{"formula": "A15 Nb3Ge", "sg": "Pm-3n", "case": "dilute Ti solute", "xc": "r2SCAN", "ΔH_sol(Ti) [eV]": -0.82, "titanium solution energy E_sol at saturation [eV]": -0.47, "Ti-induced volume change per dopant atom [Å3]": 2.5}
{"formula": "β-ZrSi", "sg": "Cmcm", "case": "dilute Ti solute", "xc": "r2SCAN", "ΔH_sol(Ti) [eV]": -1.31, "titanium solution energy E_sol at saturation [eV]": 0.27, "Ti-induced volume change per dopant atom [Å3]": -5.1}